[r2SCAN molecular dynamics] clean (100) surface of silicon with buckled dimers in a p(2×2) arrangement, one impact of a neutral 12 eV H atom, incident along the normal, on a line that passes 1.79 Å from Si at the top and 0.84 Å from Si 1.4 Å below the top, slab at 0 K, depths below the host's highest atom, negative above it (remark: one trajectory, not a mean): kinetic energy (KE) of the bombarding particle after 0.2 fs = 12.13 eV, kinetic energy (KE) of the bombarding particle after 1.5 fs = 12.35 eV, kinetic energy (KE) of the bombarding particle after 2.8 fs = 12.73 eV, kinetic energy (KE) of the bombarding particle after 4 fs = 13.18 eV, kinetic energy (KE) of the bombarding particle after 5.3 fs = 13.22 eV, kinetic energy (KE) of the bombarding particle after 6.6 fs = 11.38 eV
[r2SCAN] alpha-gallium nitride, complex formed by nitrogen-site fluorine and gallium-site lithium, charge 0, Cs symmetry, local vibrational mode: the 6th highest of 6, in a phonon gap (remark: its lab check passed, but had no case like this): wave number within the harmonic approximation = 364 cm⁻¹, harmonic frequency with ⁶Li replacing ⁷Li at the defect's Li site = 385 cm⁻¹
[RPBE//r2SCAN+rVV10] a-SiO2 (4.1 OH/nm²), reaction O-H* + O-Al(NMe2)2* → (O)2Al(NMe2)* + HNMe2 (later ligand exchange; following O-H* + Al(NMe2)3 → O-Al(NMe2)2* + HNMe2; the grafted Al is bonded to one O and one OH of the surface), 1.45 nm² cell (remark: r2SCAN+rVV10 missed its lab check on barriers; may be largely strain; one patch of a glass that a learned potential made): activation energy, taken as the largest minimum-to-saddle rise = 0.37 eV, reverse activation energy relative to the adsorbed products = 0.59 eV
[LDA] Ba/Hf co-doped SrTiO3 perovskite (2 Ba replacing Sr and 2 Hf replacing Ti per 8 f.u.), one quasi-random cell, stress-free, space group Cc, pseudocubic axes a ≤ b ≤ c, single domain at 0 K and fixed strain (remark: the same calculation in r2SCAN+rVV10 missed its lab check; seems to include a switch that may be irreversible; the cell is polar, so this may be a frozen ferroelectric's response; omits the quantum motion that keeps real SrTiO3 non-polar): differential permittivity along b averaged over fields from −1 to +1 MV/cm = 144, electric-field-induced polarisation at 1 MV/cm along the stiffer of +b and −b = 6.53 μC/cm2, energy stored per unit volume in a 1 MV/cm field along the stiffer of the ±b directions = 2.95 J/cm³, change in polarization on applying 1 MV/cm along the softer of the ±b directions = 18.77 μC/cm2, ESD at 1 MV/cm along b (softer bias polarity) = 7.23 J/cm³
[DD-r2SCAN] monoclinic hafnium oxide, complex formed by hafnium-site niobium and hafnium-site silicon, net spin 0 μB at charge +1 and 1 μB at charge 0 (remark: such values missed their lab check): Franck–Condon shift dFC in charge state +1, from the geometry of charge state 0 = 0.96 eV, SHR in charge state +1, from the geometry of charge state 0 = 16, effective phonon energy ħΩ in charge state +1, along the +1/0 configuration coordinate = 54 meV, Franck–Condon shift dFC in charge state 0, from the geometry of charge state +1 = 0.96 eV, SHR in charge state 0, from the geometry of charge state +1 = 16, effective phonon energy ħΩ in charge state 0, along the +1/0 configuration coordinate = 52 meV
[optB88-vdW//rev-vdW-DF2] decomposition of Ta(CH3)3Cl2* to Ta(CH2)(CH3)2Cl2* + H* over silicon-terminated TaSi2(10-12) with preadsorbed chlorine (7.9 atoms/nm²), 1.53 nm² cell (remark: the same calculation in rev-vdW-DF2 missed its lab check on clean surfaces' barriers; the surface itself rearranges; the layer rearranges into a lower form than its reference; counts from the reactant's rearranged layer; the top may be too high, as its layer is in a higher form than the reactant's; may include a further rebuilding of the surface): ETS − EIS, with the adsorbed reactant as initial state = 2.36 eV
[PBEsol on HSE06 geometries] α-alumina, complex formed by aluminum-site gallium and aluminum-site yttrium, charge -1, spin 1/2, about C1 symmetry, nucleus: O with 3 Al at 1.84 to 1.94 Å and 1 Ga at 1.94 Å, 1.94 Å from the atom with the most spin (remark: this charge is never the stable one): ¹⁷O Fermi contact term = -122 MHz, A_dip(¹⁷O) (A∥ = A_iso + 2A_dip) = -11.5 MHz, oxygen-17 quadrupole coupling constant (QCC) = 1.86 MHz, spin density integrated over the atom's Voronoi cell = 0.080 electrons
[r2SCAN ΔSCF] zinc blende gallium phosphide, gallium-site platinum, charge -3, atom: Ga with 4 P at 2.30 to 2.39 Å, 3.8 Å from the defect (remark: such values missed their lab check, which had only other elements; one k-point can split like atoms by about 0.3 eV): ΔBE(Ga 2p) vs. defect-free bulk = -1.09 eV, Ga 2p initial-state CLS vs. defect-free bulk = -1.01 eV, core-hole screening component of the gallium 2p XPS chemical shift vs. the defect-free crystal = -0.08 eV